Computed values

Within r2SCAN+rVV10, Pm-3m RuAl(110) on Pnnm In4Te3(010) is found to have a smallest cross-interface atomic separation of 2.59 angstrom and an interface dipole potential step ΔV of 0.384 eV. a magnesium germanium arsenide (001)/Sr2In2O5 (100) junction was studied in r2SCAN+rVV10, where its smallest cross-interface atomic separation equals 1.80 angstrom and its interface dipole potential step ΔV equals 1.28 eV. Within r2SCAN+rVV10, a lead sulfide (110)/trigonal silica (10-11) junction, fit 2 is found to have a smallest cross-interface atomic separation of 2.06 angstrom. Within r2SCAN+rVV10, a gold (111)/Ba5Ta4O15 (0001) junction is found to have a smallest cross-interface atomic separation of 3.16 angstrom and an interface dipole potential step ΔV of 1.49 eV. a calcium (111)/Sr2PdO3 (001) junction was studied in r2SCAN+rVV10, where its smallest cross-interface atomic separation equals 2.16 angstrom and its interface dipole potential step ΔV equals 0.795 eV. an YMg (100)/Ba2Bi2O5 (100) junction was studied in r2SCAN+rVV10, where its smallest cross-interface atomic separation equals 1.98 angstrom and its interface dipole potential step ΔV equals -0.188 eV. Within r2SCAN+rVV10, a manganese aluminum (001)/neodymium oxyselenide (01-11) junction is found to have a smallest cross-interface atomic separation of 1.86 angstrom and an interface dipole potential step ΔV of 1.60 eV. Within r2SCAN+rVV10, a titanium disilicide (010) [Cmcm]/lithium fluoride (100) junction is found to have a smallest cross-interface atomic separation of 2.29 angstrom and an interface dipole potential step ΔV of 1.86 eV. Fm-3m Al(110) on P212121 GeF2(011), fit 3 was studied in r2SCAN+rVV10, where its smallest cross-interface atomic separation equals 1.70 angstrom and its interface dipole potential step ΔV equals -0.258 eV. Pm-3m NdHg(110) on P4/nmm LaOCl(001) was studied in r2SCAN+rVV10, where its smallest cross-interface atomic separation equals 2.84 angstrom and its interface dipole potential step ΔV equals 0.287 eV. Within r2SCAN+rVV10, Fm-3m CdF2(110) on I41/a BaAu2O4(112) is found to have a smallest cross-interface atomic separation of 2.05 angstrom. P4/mmm NbIr(110) on Pm-3m BaZrO3(110) was studied in r2SCAN+rVV10, where its smallest cross-interface atomic separation equals 2.11 angstrom and its interface dipole potential step ΔV equals 1.79 eV. Within r2SCAN+rVV10, a hexagonal cadmium sulfide (0001)A/RbLaS2 (0001) junction is found to have a smallest cross-interface atomic separation of 2.72 angstrom and an interface dipole potential step ΔV of 3.80 eV. a magnesium (0001)/InGaSb2 (100) [zincblende (110)] junction was studied in r2SCAN+rVV10, where its smallest cross-interface atomic separation equals 2.78 angstrom and its interface dipole potential step ΔV equals -0.332 eV. a TiAlN2 (001) [rock salt (100)]/rhombohedral indium monoselenide (0001) junction was studied in r2SCAN+rVV10, where its smallest cross-interface atomic separation equals 2.75 angstrom and its interface dipole potential step ΔV equals -3.07 eV. a ruthenium diboride (110)/SrZn2As2 (10-11) junction was studied in r2SCAN+rVV10, where its smallest cross-interface atomic separation equals 2.20 angstrom and its interface dipole potential step ΔV equals 1.83 eV. Within r2SCAN+rVV10, a vanadium monoboride (010)/Te2SO7 (010) junction is found to have a smallest cross-interface atomic separation of 2.06 angstrom and an interface dipole potential step ΔV of -1.43 eV. Within r2SCAN+rVV10, P63/mmc VP(10-10) on F-43m CdSe(100) is found to have a smallest cross-interface atomic separation of 2.55 angstrom and an interface dipole potential step ΔV of -0.845 eV. Within r2SCAN+rVV10, a Nb4AlC3 (0001)/copper indium oxide (11-20) junction is found to have a smallest cross-interface atomic separation of 2.05 angstrom and an interface dipole potential step ΔV of 0.753 eV. a hexagonal cobalt (0001)/barium fluoride (111) junction was studied in r2SCAN+rVV10, where its smallest cross-interface atomic separation equals 2.12 angstrom and its interface dipole potential step ΔV equals 1.98 eV. I4/mcm CuAl2(101) on I-42d AgInS2(101) was studied in r2SCAN+rVV10, where its smallest cross-interface atomic separation equals 2.25 angstrom and its interface dipole potential step ΔV equals 0.0264 eV. Within r2SCAN+rVV10, a Zr5Si3 (0001)/zinc phosphide (101) junction is found to have a smallest cross-interface atomic separation of 2.43 angstrom and an interface dipole potential step ΔV of -0.784 eV. a hexagonal carbon (0001)/LaNi2 (111) junction was studied in r2SCAN+rVV10, where its smallest cross-interface atomic separation equals 2.13 angstrom. Within r2SCAN+rVV10, Fm-3m MgS(100) on I-42d SiO2(100) is found to have a smallest cross-interface atomic separation of 1.90 angstrom. a LaCuO3 (10-14)/orthorhombic barium titanate (010) junction was studied in r2SCAN+rVV10, where its smallest cross-interface atomic separation equals 1.98 angstrom and its interface dipole potential step ΔV equals 0.179 eV. R-3 Pd20Te7(01-12) on Pbam PbZrO3(100) was studied in r2SCAN+rVV10, where its smallest cross-interface atomic separation equals 2.16 angstrom and its interface dipole potential step ΔV equals 0.778 eV. Within r2SCAN+rVV10, P63/mmc NbSe2(0001) on C2/m In2Ge2O7(110) is found to have a smallest cross-interface atomic separation of 2.79 angstrom and an interface dipole potential step ΔV of -0.459 eV. Within r2SCAN+rVV10, a V2GaC (0001)/germanium (111) junction is found to have a smallest cross-interface atomic separation of 2.48 angstrom and an interface dipole potential step ΔV of -0.0217 eV. Within r2SCAN+rVV10, a MnGa (001)/aluminum phosphide (100) junction is found to have a smallest cross-interface atomic separation of 2.44 angstrom. a PdCoO2 (0001)/InGaSb2 (100) [zincblende (110)] junction was studied in r2SCAN+rVV10, where its smallest cross-interface atomic separation equals 2.48 angstrom and its interface dipole potential step ΔV equals 0.154 eV. Within r2SCAN+rVV10, a LaAsTe (001)/silicon (100) junction is found to have a smallest cross-interface atomic separation of 2.57 angstrom and an interface dipole potential step ΔV of -0.932 eV. a Sb2Te (0001)/magnesium selenide (100) junction was studied in r2SCAN+rVV10, where its smallest cross-interface atomic separation equals 3.16 angstrom and its interface dipole potential step ΔV equals 0.0980 eV.